Computed values

We ran PET-OMat-S (machine-learned potential) on Ni4Cu5 (I4/mmm) and found that its K_0 is 171 GPa. We ran PET-OMat-S (machine-learned potential) on ReWCr10 (P-1) and found that its K_0 is 230 GPa. We ran GGA-PBEsol on Zr2MnCu (P4/mmm) and found that its K_0 is 145 GPa. We ran LDA on Ba4SrCaO6 (C2/m) and found that its K_0 is 91 GPa. We ran GGA-PBEsol on TlCdCrCl6 (P312) and found that its K_0 is 22 GPa. We ran GGA-PBEsol on Ti4FePd3 (P4/mmm) and found that its K_0 is 180 GPa. When ZnCdHgO3 (C2/m) is calculated with GGA-PBEsol, the K_0 is 71 GPa. When ordered Cs0.5Rb0.5CdSb (P4mm) is calculated with r²SCAN, the K_0 is 19 GPa. When Nb6Mn7 (R-3m) is calculated with PET-OMat-S (machine-learned potential), the K_0 is 179 GPa. When Sc4Pd2AuIn (R-3m) is calculated with MACE-MPA-0 (machine-learned potential), the K_0 is 79 GPa. When Ti6GaC (R-3) is calculated with GGA-PBEsol, the K_0 is 128 GPa. We ran GGA-PBEsol on RuRh2Ga3 (P-3m1) and found that its K_0 is 220 GPa. We ran PET-OMat-S (machine-learned potential) on Mn3Co2Pt3Ni4 (P4mm) and found that its K_0 is 142 GPa. When Ni3PtSi4Ge4 (I4/mmm) is calculated with MACE-MPA-0 (machine-learned potential), the K_0 is 132 GPa. We ran PET-OMat-S (machine-learned potential) on Pt6Cu5Sb (Immm) and found that its K_0 is 182 GPa. We ran r²SCAN on CsAuS2 (P4/mbm) and found that its K_0 is 26 GPa. We ran N12 on Sr4O3 (P-43m) and found that its K_0 is 44 GPa. We ran MACE-MPA-0 (machine-learned potential) on ordered TaPtSi0.25Ge0.75 (Cm) and found that its K_0 is 154 GPa. We ran PET-MAD-S 1.6 (machine-learned potential) on Li2MgZrSeS3 (Pm) and found that its K_0 is 52 GPa. When SrHOI (P63mc) is calculated with GGA-PBEsol, the K_0 is 34 GPa. We ran SevenNet-l3i5 (machine-learned potential) on Zr2TaMoC4 (R3m) and found that its K_0 is 272 GPa. When ordered Ga2Se0.5S1.5Te (Cm) is calculated with r²SCAN, the K_0 is 30 GPa. When Co2NiPt7Cu6 (P1) is calculated with EAM (force field), the K_0 is 178 GPa. We ran SevenNet-0+D3(BJ) (machine-learned potential) on SiBiTe3 (P-31m) and found that its K_0 is 18 GPa.